First-principles data

crystal; space group; case; method; remark; result; expt.
monoclinic As2TeSe2; P21/c; -; HSE; -; computed E_gap 1.9 eV; As2TeSe2 (amorphous): optical gap = 1.01 eV (optical absorption edge)
monoclinic SnAg2K2Se4; P2/c; -; r2SCAN+rVV10; -; computed E_gap 1.2 eV; SnAg2K2Se4 (monoclinic): band gap = 1.8 eV (single crystal)
hexagonal Al3Zr5C; P63/mcm; (0001) facet; r²SCAN; -; surface formation energy 1.9 J/m2; -
monoclinic FePrGe2O7; P21/c; -; r2SCAN+U; 4f moments left out; "maximum atomic magnetic moment μ_max 3.91 Bohr magnetons; magnetization 0.00 T; energy by which FM order is favored over the best competing order -5 meV per magnetic atom"; -
tetragonal Sc2SiS; I41/amd; (001) facet; r²SCAN; -; work function φ 4.2 eV; -
2H-niobium(IV) telluride; -; (0001) facet; rev-vdW-DF2; -; work function φ 5.3 eV; -
AlAsO3; Pnma; (101) surface; r2SCAN+rVV10; -; "semilocal ionization energy 6.28 eV; depth of the conduction band minimum below the vacuum level in semilocal DFT 2.40 eV"; -
orthorhombic V2TiC3; Immm; -; r²SCAN; -; enthalpy of formation -0.7 eV atom⁻¹; -
cubic ordered In0.875Al0.125P; F-43m; (100) facet; r2SCAN+rVV10; -; surface formation energy 1.1 J/m2; -
orthorhombic ordered Sn0.9375Ge0.0625O2; Fmmm; (001) facet; r²SCAN; -; surface formation energy 1.4 J/m2; -
monoclinic ZrSeS2; P21/m; -; HSE06+D3; -; magnetization M 0.0 μ_B/atom; -
monoclinic Zn2Sr3Sb4; C2/m; -; r²SCAN; -; surface energy γ of the lowest-energy face in its most stable termination 0.36 J/m2; -
orthorhombic In4NiSr; Cmcm; -; r2SCAN+rVV10; -; "shear modulus 33 GPa; Young's modulus (Y) 85 GPa"; -
orthorhombic CoTh2C; Cmcm; (111) facet, ISPIN = 1; r²SCAN; -; work function φ 3.0 eV; -
orthorhombic yttrium diselenide; Immm; -; r2SCAN+rVV10; -; mean atomic volume 25 Å3/atom; -
triclinic Al2MgCa4Si3O14; P1; -; r2SCAN+rVV10; -; computed E_gap 5.0 eV; -
monoclinic Ba4DyO10B3; Cm; -; r2SCAN+rVV10; 4f moments left out; magnetization M 0.0 μ_B/atom; -
tetragonal InScS3; I41md; -; r²SCAN; -; bulk modulus K 59 GPa; -
hexagonal PdNiSi; P-62m; (11-21) facet; RPBE; -; adsorption energy of intact H2 (RPBE) -0.29 eV; -
monoclinic Rh15NiMn16Si16; Cm; -; r²SCAN; -; magnetization M 1.3 μ_B/atom; -
KBaPO4; Pnma; -; G0W0@r2SCAN; -; computed E_g^QP (G₀W₀) 8.37 eV; -
monoclinic NiZnAs2O7; P21/c; -; r2SCAN+U; -; mean atomic volume 12 Å3/atom; -
trigonal MoBe35O36; P3m1; -; r2SCAN0; -; enthalpy of formation -2.9 eV atom⁻¹; -
rhombohedral BiSbTe3; R3m; nitrogen in an interstitial position; the study of a defect (r2SCAN+rVV10, against HSE06's band edges); -; "E_form (mid-gap Fermi level, growth conditions favoring the defect) 3.08 eV; formation energy of the interstitial with the Fermi level at midgap, referenced to the pure element 2.05 eV"; -